- otherwise Cl-terminated Si(001)-(2×1), reaction C2H4(g) → C2H4* (addition to dangling bonds; one C atom bonds to each site) at the two atoms of one dimer (bare Si and bare Si), 2.36 nm² surface cell: r²SCAN+rVV10 ZPVE correction to ΔE‡ referenced to the adsorbed reactants -0.01 eV, ΔZPE (separated reactants → transition state) 0.06 eV, ZPE correction to E_ads (before reaction) 0.07 eV, zero-point correction to the reaction energy (from the separated reactants to the product) 0.11 eV
- MoO2F2(ads) on Mo(321): RPBE//rev-vdW-DF2 (remark: the same calculation in rev-vdW-DF2 missed its lab check; some starts fell apart, so it may be short-lived) chemisorption or physisorption energy (negative if bound) -3.37 eV, ΔEf [Mo(s), HF(g), H2O(g), H2(g) reference] -4.09 eV
- the reaction Ru(CH3)Cp(CO)2(g) + 16 O3(g) → Ru(s) + 6 CO2(g) + 2 CO(g) + 16 O2(g) + 4 H2O(g): ωB97M-V with measured sublimation enthalpies (remark: this method missed its lab check) enthalpy change of the reaction at 298 K -64.68 eV
- Cl on O's site in amorphous In-Ga-Zn oxide (In:Ga:Zn = 5:1:3), Fermi level at the conduction band minimum, against ½Cl2 and ½O2: HISS (remark: a learned potential made the glass; not checked against measurements; some sites trap no further electrons) site-to-site variation (standard deviation) of ΔHf for the defect with charge +1 0.88 eV
- α-cristobalite SiO2(101) with 4.9 single silanols per nm², Hf atom (in C10H11HfO; bonded to O and 10 C, and to O of the surface) of the adsorbed product of the step O-Hf(C5H5)2Cl* + H2O → O-Hf(C5H5)2(OH)* + HCl (earlier: HfCp2Cl2 binds at O-H and loses Cl as HCl), coverage 0.61 per nm²: r²SCAN+rVV10 (remark: the product may have lower forms) Hf–O bond length 2.00 angstrom, length of the shortest hafnium–carbon bond 2.51 angstrom, longest Hf-C bond distance 2.54 angstrom, bond length between adsorbate Hf and surface O 1.97 angstrom, height above the topmost non-hydrogen atom of the adsorbate-free surface 1.7 angstrom
- antipolar Pbca phase of HfO2 with Al and Nb substituted on 6.25% and 6.25% of the cation sites, respectively, fully relaxed, single Hf28Al2Nb2O64 SQS: DFT (LDA) (remark: not checked against measurements) energy relative to the polar orthorhombic Pca2_1 phase -2.4 meV per formula unit
- amorphous InGaZnO4 (cooled at 270 K/ps), Ga atom (bonded to 4 O; 3.14 Å from the defect) at interstitial H (charge -1; as H on metal; nearest metals In at 1.8 Å, In at 2.8 Å, Zn at 3.1 Å, Ga at 3.1 Å and Zn at 3.3 Å): LAK on r²SCAN geometries (remark: such values missed their lab check; a learned potential made the glass; usually not the lowest form at this charge) nuclear quadrupole coupling constant C_Q of ⁷¹Ga -15.2 MHz
- CH3I adsorbed on bare Cu(111), coverage 1.14 per nm², intact: r²SCAN+rVV10 Bader charge on the adsorbate (net, positive for electron loss) 0.10 e, work function shift upon adsorption -1.05 eV
- O-deficient, Fe-doped monoclinic ZrO2 (P21/c), 18.8% of cation sites holding Fe and 4.69% of O sites empty for charge neutrality, fully relaxed, single Zr26Fe6O61 SQS: DFT (PBEsol) (remark: not checked against measurements; an electronic state is unsure) smallest of the three pseudocubic lattice parameters 5.121 angstrom, intermediate pseudocubic lattice constant 5.146 angstrom, pseudocubic long-axis length 5.288 angstrom
- m-HfO2, v(Hf) center, charge -1, spin 1/2, about C1 symmetry, nucleus: Hf with 7 O at 2.02 to 2.26 Å, 3.1 Å from the atom with the most spin: DD-PBE0 on HSE06 geometries (remark: the state is in doubt) Voronoi atomic spin population ρ 0.002 electrons
- Al/Ni-terminated (110) face of NiAl with one sulfur atom substituted at a top-layer aluminum site, S moves off-site on relaxation: rev-vdW-DF2 (remark: this method missed its lab check on pure metals) formation energy of substitutional S on the Al site relative to H2S(g) − H2(g) and Al(s) 0.54 eV, ΔE_seg (this site minus the equivalent site at 4.2 Å depth) -1.72 eV
- gas-phase electron–HNO collision process yielding the NH⁺ fragment ion, a neutral O atom and 2 free electrons: PBE0-D3(BJ)//ωB97X-D3(BJ) (remark: not checked against measurements; a ground state's spin is unsure) thermochemical threshold Eth(0 K) 18.62 eV
- transition state of the gas-phase addition Ta((CH3)3CN)(N(CH3)2)3 + H2 → TaH((CH3)3CNH)(N(CH3)2)3, singlet pathway: ωB97X-D3(BJ) r_H–H (bond being broken) 1.11 angstrom, breaking-bond H-H bond order (Mayer) 0.38, incipient Ta–H bond distance 2.06 angstrom, BO_Mayer(Ta–H) of the forming bond 0.58, incipient H–N bond distance 1.31 angstrom, BO_Mayer(H–N) of the forming bond 0.32
- bare (10-10) face of GaN, surface Ga atom (bonded to 3 N, and to O of the adsorbate; level with the adsorbate-free surface's top heavy atom) beside intact adsorbed acetic acid, 1.01 nm⁻² coverage: r²SCAN ΔSCF on r²SCAN+rVV10 geometries (remark: its lab check passed, but had no case like this; its calibration, in a metal, may not carry over; at best metastable, as a reacted form is lower) binding energy Eb of the gallium 2p3/2 level with respect to the vacuum level of the surface without adsorbates (calibrated to one measured line) 1121.90 eV
- Ge, O(i) center, at the measured lattice, charge 0, C1 but nearly C2 symmetry, atom: the defect's O, with 2 Ge as neighbours: DFT (r2SCAN) on-site force constant along the stiffest axis (all other atoms fixed) 39.0 eV/Å², on-site force constant along the intermediate principal axis (all other atoms fixed) 6.82 eV/Å², self-force constant along the softest principal axis with the rest of the lattice frozen 0.62 eV/Å²
- tetragonal Zr2Al (space group No. 140): DFT (PBEsol) (remark: not checked against measurements) a-axis ρ₀λ figure of merit in the constant-mean-free-path approximation 14.4 ×10⁻¹⁶ Ω m², ρλ along the c axis at constant λ 9.16 ×10⁻¹⁶ Ω m², orientation-averaged ρ₀λ figure of merit in the constant-mean-free-path approximation 12.1 ×10⁻¹⁶ Ω m²
- clean Si-Co-Si trilayer-terminated CoSi2(111), C atom (bonded to 3 H and N; C-N 1.49 Å; one of 8 alike) of intact adsorbed Ta(NMe2)5, 0.91 nm⁻² coverage: r²SCAN+rVV10 (remark: at best metastable, as a reacted form is lower) length of the shortest carbon–hydrogen bond 1.08 angstrom, longest C-H bond distance 1.09 angstrom, height above the topmost non-hydrogen atom of the adsorbate-free surface 2.6 angstrom
- amorphous In-Zn mixed oxide with a molar In-to-Zn ratio of 1:1, O atom (bonded to 3 In and 1 Zn at 2.07 to 2.23 Å), pristine, quenched model 4: DFT (r2SCAN) (remark: such values missed their lab check; a learned potential made the glass) oxygen-17 quadrupolar coupling C_Q 3.27 MHz, EFG tensor asymmetry 0.44
- V atom dissolved interstitially in amorphous SiO2, average of the lowest-energy sites of the cells: HSE06 on r²SCAN geometries (remark: not checked against measurements; a learned potential made the glass) (2+/3+) defect level above the top of the valence band 0.66 eV, (+/2+) defect level above the top of the valence band 4.02 eV, (0/+) defect level above the top of the valence band 4.73 eV
- amorphous Si3N4 with 4.3 NH2 and 4.3 NH per nm², reaction [C4H10O3Si]H* + Ru(EtCp)2 → [C4H10O3Si]Ru(EtCp)* + EtCpH (Ru(EtCp)2 = bis(ethylcyclopentadienyl)ruthenium) at a full inhibitor layer of butyltrihydroxysilane (bound by Si(nBu)(OH)3 + NH2* → SiC4H11O3* + NH3; 3.4 per nm²), 1.16 nm² cell: r²SCAN+rVV10 (remark: one patch of a glass that a learned potential made; the slab has a lower form) d(H–C) of the reacting pair at the TS 1.34 angstrom, d(Ru–O) of the reacting pair at the TS 2.37 angstrom, d(O–H) of the reacting pair at the TS 1.30 angstrom, reacting Ru-C distance at the transition state, shortest of 5 2.16 angstrom, longest of 5 reacting Ru–C distances in the TS geometry 2.94 angstrom
- orthorhombic IrSi (space group No. 62), free-standing (101) slab, 0.42 nm thick,, 6 atomic layers thick, terminated on each side by Ir 0.21 Å above the next Si plane before relaxation, current in the [10-1] direction at 300 K: PBEsol + non-self-consistent spin-orbit coupling on rescaled r²SCAN geometries (remark: not checked against measurements; partly reconstructed from the ideal cut) ballistic conductance per width G/W at -0.2 eV relative to the Fermi level 1.93 G₀/nm, ballistic conductance per width G/W at -0.1 eV relative to the Fermi level 2.01 G₀/nm, ballistic conductance per width G/W at +0.1 eV relative to the Fermi level 1.34 G₀/nm, ballistic conductance per width G/W at +0.2 eV relative to the Fermi level 1.14 G₀/nm
- cyclo[CH2CH2CH2CH2CH2CH2] surface species on tungsten (110): rev-vdW-DF2 (remark: this method missed its lab check) chemisorption or physisorption energy (negative if bound) -0.64 eV, formation energy relative to CH4(g) and H2(g) 3.17 eV
- 4H-SiC, N(C) center, 4H polytype, charge +1, on the C site with 4 Si at 1.88 to 1.90 Å, atom: Si with 3 C at 1.86 to 1.87 Å and 1 N at 1.91 Å, 1.9 Å from the defect: PBEsol ΔSCF on r²SCAN geometries (remark: such values missed their lab check; the frozen core may make Si's shifts 10 to 20% too large) ΔEB(Si 2p) relative to the same site in the perfect lattice 1.04 eV, Si 2p binding energy minus its site-averaged value in the defect-free lattice 1.02 eV
- one strontium atom on an unsupported, defect-free monolayer of 1T-PtS2, adatom binding site, substrate supercell of 48 atoms: r²SCAN+rVV10 highest occupied eigenvalue aligned to the electrostatic vacuum potential on the atom's side -4.06 eV, LUMO level, with the atom-side vacuum level as zero -3.47 eV
- fluorine-terminated m-ZrO2(-111) with a F surface density of 18.0 nm⁻², ligand transfer F* + AlCl(CH3)2 → Cl* + AlF(CH3)2, which hands Cl to a top Zr atom (originally bonded to 5 F and 3 O), surface unit cell of 1.33 nm²: r²SCAN+rVV10 (remark: the starting site has a lower form; the surface is metastable, as it has a lower form) qTS(Zr) of the reacting atom (Bader) 2.77 e, qTS(F) of the reacting atom (Bader) -0.85 e, qTS(Al) of the reacting atom (Bader) 2.40 e, qTS(Cl) of the reacting atom (Bader) -0.66 e
- reaction CH3N* → CH3* + N* on Si-terminated ZrSi2(021) (axes c < a < b): optB88-vdW//rev-vdW-DF2 (remark: the same calculation in rev-vdW-DF2 missed its lab check) activation energy (Ea) relative to the adsorbed reactant state 2.07 eV
- Σ29 (423)[11-2] symmetric tilt grain boundary in fluorite NiSi2: DFT (r2SCAN) minimum Ni-Ni distance 2.74 angstrom, minimum Ni-Si internuclear distance 2.20 angstrom, minimum Si-Si distance 2.31 angstrom
- a-HfO2 on a-SiO2, Hf atom (bonded to 8 O at 2.07 to 2.54 Å; 1.5 Å into the amorphous HfO2 from the interface) in a stack: hybrid DFT (HSE06) (remark: one small model of the interface) Hf IAO charge (ground state) 1.62 e
- the gas-phase dissociation SnH3(iPr) → SnH3 + iPr: PBE0-D3(BJ)//ωB97X-D3(BJ) (remark: not checked against measurements) bond dissociation energy at 0 K 2.44 eV
- dissociation of gaseous AsO(OH)2⁻ into AsO(OH) and OH⁻: ωB97M-V//ωB97X-D3(BJ) (remark: not checked against measurements) dissociation energy at 0 K 3.15 eV
- AgSbTe2 (space group P4/mmm), r2SCAN structure: LAK + Boltzmann transport with a constant relaxation time (remark: the same calculation in r2SCAN missed its lab check on Hall coefficients for a constant mean free path; without dispersion, so weakly bound layers or chains may lie too far apart; the lattice has imaginary phonons at 295 K in one or more functionals; the mean Hall coefficient's sign depends on the scattering that is assumed; may not be converged) normal Hall coefficient at 295 K (low field along a, negative for n-type conduction) 1.33 ×10⁻¹⁰ m³/C, RH (ordinary, B → 0, B ∥ c, T = 295 K, negative if electron-like) -1.20 ×10⁻¹⁰ m³/C, ordinary Hall effect (OHE) coefficient averaged over orientations at 295 K (weak field, negative for electrons) 0.489 ×10⁻¹⁰ m³/C
- wurtzite Zn0.67Mg0.33O with Ga on 12.5% of the cation sites and compensating vacancies on 6.25% of the cation sites, stress-free, one quasi-random Zn23Mg16Ga6O48 cell, uniform polarization reversal through the layered hexagonal structure: DFT (PBEsol) Ps along c (ΔP/2) 73.9 μC/cm2